Computed values

With PBEsol on r²SCAN geometries, we obtain for an added Ru atom in a-GeO2 (charge -1, Fermi level at mid-gap, mean over cells' lowest sites) (remark: not checked against measurements; a learned potential made the glass) a heat of solution relative to bulk Ru of 4.05 eV and a solution energy relative to a free Ru atom of -3.72 eV.